First-principles data

Cd2P3I [C2/c] / PET-OMat-S+D3(BJ) (machine-learned potential) / formation energy from the elements: -0.30 eV/atom
ordered Mg₀.₆Hg₀.₄Se [No. 119], (100) surface, d_slab = 8.5 Å / HISS (remark: doubtful: it includes the strain energy of another functional's geometry) / surface energy γ: 0.37 J/m2
ordered Ga₀.₄Al₀.₆Sb [No. 119], (100) surface, d_slab = 4.3 Å / HISS / electron affinity χ: 3.60 eV
Ba-Ca-Zn compound BaCaZn [No. 129] / HSE06 / DOS within ~0.2 eV of EF: 0.813 states/eV per atom
lead manganese chloride (PbMn₂Cl₆) [No. 162], (101̄1) surface, d_slab = 12.4 Å / r²SCAN / IP: 6.44 eV
T′-La2CuO4 [I4/mmm], Mo substituting for La, 1 in 10 / PBEsol / DOS within ~0.4 eV of EF: 0.149 states/eV per atom / spin polarisation in the vicinity of the Fermi level: -2.08 % / net spin magnetic moment per cell: 1.034 μ_B
Ti-Pt-Sn compound TiPt₆Sn [No. 123], neutral vacancy on the titanium sublattice (VTi), 32 atoms/cell / PBEsol / DOS within ~0.4 eV of EF: 0.515 states/eV per atom
tantalum cobalt germanide (TaCo₆Ge₆) [No. 191], (101̄1) surface, d_slab = 11.2 Å / PBEsol / DOS within ~0.2 eV of EF: 0.680 states/eV per atom
V3Fe2 [P4/mmm], (110) surface, 6.1 Å film / PBEsol / surface energy γ: 2.81 J/m2
Cu₂MnSiSe₄ [No. 31], palladium atom occupying a copper lattice site (PdCu), 1 of 8 replaced / r²SCAN / calculated energy gap between occupied and unoccupied states: 0.124 eV
Cu-In-Sn compound CuInSn₂ [No. 123], neutral tin antisite on the copper site (SnCu), 32 atoms/cell / LDA / DOS within ~0.4 eV of EF: 0.439 states/eV per atom
RuPd₃Si₃Ge [No. 6] / PET-MAD-S 1.6 (machine-learned potential) / formation energy from the elements: -0.49 eV/atom
SnZnGe2O6 [R3] / PBEsol / DOS within ~0.4 eV of EF: 0.131 states/eV per atom
La6AlTe2 [P-62m] / PBEsol / lowest Γ-point phonon frequency excluding acoustic modes (imaginary reported as negative): -28.93 1/cm
Sc-Ru-Co-Ga compound ScRu₂CoGa₄ [No. 166] / MGGAC / DOS within ~0.4 eV of EF: 0.373 states/eV per atom
aluminium thiophosphate [No. 12], neutral phosphorus interstitial (Pᵢ), 48-atom cell, chemical potentials of the pure elements / r²SCAN+rVV10 / ΔEf: 2.46 eV